rock salt magnesium selenide, Li substitutional on Mg
functional: HSE06 hybrid DFT
remark: further charges may be stable
acceptor level (0/1−) above Ev: 0.06 eV
acceptor level (0/1−) below Ec: 2.60 eV

C3H4BN2Cl3 (P-1), vacancy on the H sublattice, on the 2i (0.45, 0.73, 0.86) site
functional: HSE06 hybrid DFT
remark: further charges may be stable
donor level (1+/0) above Ev: 2.25 eV
donor level (1+/0) below Ec: 3.44 eV
acceptor level (0/1−) above Ev: 2.66 eV
acceptor level (0/1−) below Ec: 3.03 eV

AgInSeTe (Cc), vacancy on the Se sublattice
functional: r2SCAN+rVV10 with HSE06 band edges
transition level (2+/0) above Ev: 0.06 eV
transition level (2+/0) below Ec: 0.86 eV
acceptor level (0/1−) above Ev: 0.68 eV
acceptor level (0/1−) below Ec: 0.25 eV

AgMoO6P (P2_1/c), Nb substitutional on Mo, 4e Wyckoff site, (x, y, z) = (0.38, 0.6, 0.13)
functional: DD-RSH-CAM
remark: further charges may be stable
donor level (1+/0) above Ev: 1.80 eV
donor level (1+/0) below Ec: 3.02 eV
acceptor level (0/1−) above Ev: 1.88 eV
acceptor level (0/1−) below Ec: 2.95 eV

alpha-lithium orthoborate, Ce substitutional on Li, 4e Wyckoff site, (x, y, z) = (0.01, 0.23, 0.48)
functional: HSE06 hybrid DFT
transition level (0/2−) above Ev: 6.36 eV
transition level (0/2−) below Ec: 0.91 eV

LaGaOS2 (Pbcm), La vacancy
functional: DD-RSH-CAM
transition level (1−/3−) above Ev: 1.40 eV
transition level (1−/3−) below Ec: 2.02 eV

Al2P4Sr3 (C2/c), Pr substitutional on Sr, 4e Wyckoff site, (x, y, z) = (0, 0.1, 0.25)
functional: r2SCAN with HSE06 band edges
remark: further charges may be stable; 4f levels left out
donor level (1+/0) above Ev: 1.66 eV
donor level (1+/0) below Ec: 0.31 eV

ordered CdSe0.25S0.75 (Pmn2_1), F substitutional on Se
functional: HSE06 hybrid DFT
donor level (1+/0) above Ev: 2.02 eV
donor level (1+/0) below Ec: 0.03 eV

alpha-silicon nitride, Ca substitutional on Si, Wyckoff site 6c, atomic coordinates 0.08, 0.51, 0
functional: HSE06 hybrid DFT
double acceptor level (1−/2−) above Ev: 2.75 eV
double acceptor level (1−/2−) below Ec: 3.38 eV

Ga4SnO7 (Pmn21), Ga on Sn's site
functional: DD-RSH-CAM
donor level (1+/0) above Ev: 3.13 eV
donor level (1+/0) below Ec: 2.04 eV
acceptor level (0/1−) above Ev: 3.59 eV
acceptor level (0/1−) below Ec: 1.58 eV

BaCaMgSbP (Cmc21), O on Sb's site
functional: r2SCAN+rVV10 with HSE06 band edges
donor level (1+/0) above Ev: 1.20 eV
donor level (1+/0) below Ec: 0.10 eV

Be3Te4Zn (P-43m), Tb substitutional on Zn
functional: HSE06 hybrid DFT
remark: 4f levels left out
donor level (1+/0) above Ev: 1.81 eV
donor level (1+/0) below Ec: 0.90 eV
acceptor level (0/1−) above Ev: 2.50 eV
acceptor level (0/1−) below Ec: 0.21 eV

Sr3In2P4 (Pnnm), In on P's site, site 4g at 0.25 0.83 0
functional: r2SCAN+rVV10 with HSE06 band edges
double donor level (2+/1+) above Ev: 0.01 eV
double donor level (2+/1+) below Ec: 1.32 eV
donor level (1+/0) above Ev: 0.40 eV
donor level (1+/0) below Ec: 0.93 eV
acceptor level (0/1−) above Ev: 0.73 eV
acceptor level (0/1−) below Ec: 0.60 eV

AgAlSeS (Cc), N on S's site
functional: HSE06 hybrid DFT
remark: further charges may be stable
acceptor level (0/1−) above Ev: 0.50 eV
acceptor level (0/1−) below Ec: 2.18 eV

BaGeO6Te (P-6c2), Sb substitutional on Te
functional: HSE06 hybrid DFT
remark: further charges may be stable
donor level (1+/0) above Ev: 0.48 eV
donor level (1+/0) below Ec: 4.47 eV
acceptor level (0/1−) above Ev: 1.19 eV
acceptor level (0/1−) below Ec: 3.76 eV

Cs2C2O4 (cesium oxalate) (P2_1/c), N substitutional on O, 4e Wyckoff site, (x, y, z) = (0.23, 0.05, 0.33)
functional: r2SCAN with HSE06 band edges
donor level (1+/0) above Ev: 2.98 eV
donor level (1+/0) below Ec: 2.93 eV
acceptor level (0/1−) above Ev: 3.13 eV
acceptor level (0/1−) below Ec: 2.79 eV

BiSb3Te6 (Cm), interstitial H
functional: DD-RSH-CAM
remark: further charges may be stable
transition level (1+/1−) above Ev: 0.27 eV
transition level (1+/1−) below Ec: 0.10 eV

AgAlCd2Te4 (I-42m), In substitutional on Cd
functional: DD-RSH-CAM
remark: further charges may be stable
transition level (1+/1−) above Ev: 1.91 eV
transition level (1+/1−) below Ec: 0.31 eV

GaP (gallium phosphide), S substitutional on P complexed with a Te substitutional on P
functional: HSE06 hybrid DFT
remark: the host may rearrange around S_P–Te_P(0)
transition level (2+/0) above Ev: 1.66 eV
transition level (2+/0) below Ec: 0.58 eV

corundum (alumina), Si substitutional on Al complexed with a vacancy on the Al sublattice
functional: r2SCAN meta-GGA
remark: Si_Al–v_Al(-4) may not be converged; Si_Al–v_Al can rearrange into a lower defect
transition level (2−/4−) above Ev: 7.25 eV

YScO2Se (P21/m), F on Se's site
functional: HSE06 hybrid DFT
donor level (1+/0) above Ev: 2.73 eV
donor level (1+/0) below Ec: 0.52 eV

alpha-magnesium silver antimonide, Sb self-interstitial
functional: r2SCAN with HSE06 band edges
remark: further charges may be stable
acceptor level (0/1−) above Ev: 0.00 eV
acceptor level (0/1−) below Ec: 0.29 eV

Sc2Mo3O12 (scandium molybdate) (Pbcn), interstitial H
functional: HSE06 hybrid DFT
donor level (1+/0) above Ev: 4.10 eV
donor level (1+/0) below Ec: 1.04 eV

chalcopyrite As2BeSi, C substitutional on As
functional: r2SCAN with HSE06 band edges
acceptor level (0/1−) above Ev: 0.06 eV
acceptor level (0/1−) below Ec: 1.60 eV

Cu2La2O2STe (P4mm), vacancy on the Te sublattice
functional: HSE06 hybrid DFT
transition level (2+/0) above Ev: 0.47 eV
transition level (2+/0) below Ec: 1.84 eV

ZrO2 (zirconia) (P4_2/nmc), Si substitutional on Zr
functional: DD-RSH-CAM
transition level (4+/3+) above Ev: 1.84 eV
transition level (4+/3+) below Ec: 4.82 eV
transition level (0/2−) above Ev: 6.25 eV
transition level (0/2−) below Ec: 0.41 eV

Cd3O2S (Cc), vacancy on the O sublattice, 4a site at (0.41, 0.26, 0.64)
functional: DD-RSH-CAM
remark: further charges may be stable
double donor level (2+/1+) above Ev: 1.53 eV
double donor level (2+/1+) below Ec: 0.05 eV
donor level (1+/0) above Ev: 1.56 eV
donor level (1+/0) below Ec: 0.01 eV

GeO6Te2 (P2_1/c), Sb substitutional on Te
functional: HSE06 hybrid DFT
transition level (3+/1+) above Ev: 0.71 eV
transition level (3+/1+) below Ec: 4.67 eV
donor level (1+/0) above Ev: 0.89 eV
donor level (1+/0) below Ec: 4.49 eV
acceptor level (0/1−) above Ev: 1.75 eV
acceptor level (0/1−) below Ec: 3.63 eV

O12Y4Zr3 (P-1), vacancy on the Zr sublattice, on the 2i (0.15, 0.6, 0.33) site
functional: HSE06 hybrid DFT
transition level (4+/3+) above Ev: 0.89 eV
transition level (4+/3+) below Ec: 4.94 eV
donor level (1+/0) above Ev: 1.49 eV
donor level (1+/0) below Ec: 4.33 eV
acceptor level (0/1−) above Ev: 2.00 eV
acceptor level (0/1−) below Ec: 3.82 eV

ordered Cd0.5Zn0.5Se (Pmn2_1), N substitutional on Se, 2a site at (0, 0.44, 0.13)
functional: r2SCAN+rVV10 with HSE06 band edges
acceptor level (0/1−) above Ev: 0.07 eV
acceptor level (0/1−) below Ec: 1.78 eV

Hg3Rb2S4 (Ibam), vacancy on the S sublattice
functional: r2SCAN+rVV10 with HSE06 band edges
transition level (2+/0) above Ev: 0.96 eV
transition level (2+/0) below Ec: 1.76 eV

HfMg2O4 (C2/m), interstitial H
functional: r2SCAN with HSE06 band edges
transition level (1+/1−) above Ev: 3.82 eV
transition level (1+/1−) below Ec: 1.66 eV